Simulation summary

tetragonal Ga₅In₂Sb₇ (#119), mercury-for-gallium substitution (Hg_Ga) (site 2 of 3), substituted fraction x = 1/10 | HSE06 hybrid DFT | calculated occupied-unoccupied gap 0.000 eV
tetragonal Co₅MnTi₄ (#123) | PBEsol+DMFT | largest lasting magnetic moment of any d shell in the paramagnetic regime 3.483 μ_B | maximum equal-time d-shell moment 3.645 μ_B
Fe3Co2Pd (P4/mmm), (110) surface, 7.7 Å film | r2SCAN+rVV10 | specific surface energy 2.61 J/m2
triclinic copper tungstate (#2), selenium-for-tungsten substitution (Se_W), substituted fraction x = 1/4 | r2SCAN meta-GGA (remark: not the ground state) | energy of substitution 7.71 eV
tetragonal ZnRh₂Ir (#119) | r2SCAN+SOC | volume per atom 13.7 Å³ per atom
triclinic In₇P₂As₄Sb (#1), neutral arsenic-on-phosphorus antisite defect (As_P) (site 2 of 2), 42-atom supercell | HSE06 hybrid DFT | calculated occupied-unoccupied gap 0.000 eV
tetragonal Ag₂SrGeSi (#107), (100) facet, 8.7 Å slab | DFT-LDA | electron work function 4.01 eV
orthorhombic PtNaCsAs₂ (#63), (100) facet, 13.6 Å slab | AM05 | conduction band minimum below the vacuum level 1.79 eV
SnGe7 (Pm), neutral Ge vacancy (site 9 of 14), 32-atom cell, Ge-rich | DFT-LDA (remark: doubtful: it includes the strain energy of another functional's geometry) | formation energy E_f 2.00 eV
monoclinic NaH₂I (#11) | rev-vdW-DF2 | me* 0.49 m_0
monoclinic Hg₃Cd₄S₅Se₂ (#8) | r2SCAN meta-GGA | calculated largest energy gap near the Fermi level 0.216 eV | calculated occupied-unoccupied gap 0.216 eV
monoclinic Sn₄Cu₂Ni (#12), (010) facet, 10.3 Å slab | r2SCAN meta-GGA | electron work function 4.49 eV
orthorhombic Zr₄HfCN₄ (#44), (010) facet, 4.6 Å slab | PET-OMAD-S (machine-learned potential) | specific surface energy 1.52 J/m2
monoclinic SnPt₂Sb₃ (#6), lead-for-antimony substitution (Pb_Sb) (site 3 of 3), 8.33% Pb substitution | r2SCAN meta-GGA | density of states within about 0.4 eV of the Fermi energy 0.280 states/eV per atom
dolomite-type MnB₂SnO₆, silicon-for-boron substitution (Si_B), substituted fraction x = 1/8 | r2SCAN+rVV10 | net μ_spin per cell 19 μ_B | largest on-site spin moment 4.382 μ_B
hexagonal Zn₆Hf₂Y (#191), neutral zinc-on-hafnium antisite defect (Zn_Hf), 27-atom supercell | DFT-LDA (remark: doubtful: the average over energy may be far from the value at the Fermi level itself, and can even change the other way) | density of states within about 0.4 eV of the Fermi energy 0.593 states/eV per atom